Computed values

BaGe2IrRu (space group I-4m2, no. 119), (100) facet, 4.3 Å thick; DFT-PBEsol; surface energy 1.49 J/m2
FeGeTa (space group P-62m, no. 189), (10-10) facet, 21.4 Å thick; DFT-HSE06 (remark: doubtful: it includes the strain energy of another functional's geometry); surface energy -1.28 J/m2
CGeSi (space group I41md, no. 109), (110) facet, 14.2 Å thick; DFT-HSE06 (remark: doubtful: it includes the strain energy of another functional's geometry); surface energy 1.46 J/m2
Zr6NbRh5 (space group Immm), (001) surface, 20.6 Å film; DFT-HSE06 (remark: doubtful: it includes the strain energy of another functional's geometry); surface energy 1.57 J/m2
NbTa2 (space group I4/mmm, no. 139), (100) facet, 11.5 Å thick; DFT-HSE06 (remark: doubtful: it includes the strain energy of another functional's geometry); surface energy 2.56 J/m2
Sn3Te (space group P4/mmm, no. 123), (110) facet, 9.2 Å thick; DFT-HSE06 (remark: doubtful: it includes the strain energy of another functional's geometry); surface energy 0.32 J/m2
CsClF (space group I4/mmm), (110) surface, 6.0 Å film; HISS (remark: doubtful: it includes the strain energy of another functional's geometry); surface energy 0.09 J/m2
Al4IrNiRu4 (space group P4mm, no. 99), (110) facet, 4.1 Å thick; DFT (LDA) (remark: doubtful: it includes the strain energy of another functional's geometry); surface energy 2.67 J/m2
Nb5Mo4Al (space group P4/mmm), (110) surface, 4.6 Å film; HSE03 (remark: doubtful: it includes the strain energy of another functional's geometry); surface energy 2.59 J/m2
CaMg5Sn6 (space group C2/m, no. 12), (010) facet, 7.2 Å thick; MACE-MPA-0 (machine-learned potential) (remark: doubtful); surface energy 0.53 J/m2
GaPd2Y (space group Pnma, no. 62), (100) facet, 3.6 Å thick; DFT-PBEsol; surface energy 1.50 J/m2
AgScZn2 (space group Fm-3m, no. 225), (110) facet, 18.0 Å thick; HSE12s (remark: doubtful: it includes the strain energy of another functional's geometry); surface energy 1.16 J/m2
GaIn2SeTe2 (space group I4mm, no. 107), (100) facet, 6.3 Å thick; DFT-r2SCAN; surface energy 0.30 J/m2
BaIn2Ir (space group Cmcm, no. 63), (110) facet, 4.1 Å thick; DFT (LDA) (remark: doubtful: it includes the strain energy of another functional's geometry); surface energy 1.07 J/m2
Ni2Pt (space group C2/m, no. 12), (010) facet, 7.3 Å thick; DFT-r2SCAN; surface energy 2.31 J/m2
BaSe4TiZn (space group P4/nbm, no. 125), (100) facet, 12.2 Å thick; MACE-MPA-0 (machine-learned potential); surface energy 0.18 J/m2